Calculated properties

At the DFT (r2SCAN) level, Ca3Zn4Ge2 (space group C2/m) shows a field gradient Vzz (Ge) of 2.88 ×10²¹ V/m², a field gradient's asymmetry (Ge) of 0.05, a quadrupole coupling size (Ge) of 13.7 MHz and a highest NQR line (Ge) of 2.28 MHz.
At the r2SCAN shifted to the HSE06 gap level, LiCa2PuS4 (space group P2/m) shows a refractive index at long wavelengths of 2.31, an electronic permittivity of 5.33, a refractive index at 589 nm of 2.44, a birefringence at long wavelengths of 0.142, a birefringence at 589 nm of 0.147 and an onset of direct absorption at 1 per μm of 1.71 eV.
At the DFT (r2SCAN) level, B4RhZr (space group Pbam) shows a resistivity times mean free path along worst axis of 30.5 ×10⁻¹⁶ Ω m².
At the DFT (r2SCAN) level, HfAs2 (hafnium diarsenide) (space group I4/mcm) shows a daylight through a 10 nm film of 22 %, a width of hyperbolic range of 0.03 eV and a mean interband ε2 from 800 to 2500 nm of 8.1.
According to r2SCAN+rVV10, Cs3U3SnS8 (space group R-3m) has a spin polarisation of current of 100 %.
According to DFT (r2SCAN), Mn3Ni7Ge2 (space group I4/mmm) has a colour CIELAB (L*) of 80, a colour CIELAB (a*) of -1, a colour CIELAB (b*) of 2 and a colour CIELAB (C*) of 2.
At the r2SCAN+U level, Ba2MoO6Ta (space group Fm-3m) shows a nearest neighbours (Ta–O) of 1.99 Å, a nearest neighbours (Mo–O) of 2.12 Å and a nearest neighbours (Ba–O) of 2.91 Å.
At the r2SCAN+rVV10 level, AlCl8CsPb2 (space group P-1) shows a volume of 28.6 Å³/atom.
According to r2SCAN+U, Ra3CaU2O9 (space group P-3m1) has a magnetic moment of 0.00 μB/atom.
According to DFT (r2SCAN), CePdZn (space group Pnma) has a field gradient Vzz (Pd) of 14.3 ×10²¹ V/m², a field gradient's asymmetry (Pd) of 0.30, a quadrupole coupling size (Pd) of 229 MHz, a highest NQR line (Pd) of 67.5 MHz, a field gradient Vzz (Zn) of 2.45 ×10²¹ V/m² and a field gradient's asymmetry (Zn) of 0.60.
According to hybrid DFT (HSE06), AcGeMnO5 (space group C2/c) has a calculated least direct gap of 3.91 eV and a calculated band gap with spin-orbit coupling of 3.60 eV.
At the DFT (r2SCAN) level, La2Ni3P4Ru (space group P-4m2) shows a site moments (Ru) of 0.29 μB.
According to DFT (r2SCAN), Cu4NiPd5 (space group P4/mmm) has a volume of 13.2 Å³/atom.
At the r2SCAN+rVV10 level, Ag5SiTe6 (space group C2/m) shows a permittivity at 633 nm (ε1) of -1.0 and a permittivity at 633 nm (ε2) of 8.4.
According to r2SCAN+rVV10, C14H10FNO2 (space group P21) has a nearest neighbours (C–H) of 1.08 Å, a nearest neighbours (C–O) of 1.23 Å, a nearest neighbours (C–F) of 1.35 Å, a nearest neighbours (C–C) of 1.37 Å, a nearest neighbours (C–N) of 1.38 Å and a nearest neighbours (O–N) of 1.38 Å.
According to r2SCAN+rVV10, Cs2I4NaTl (space group P2/m) has a volume of 46.2 Å³/atom.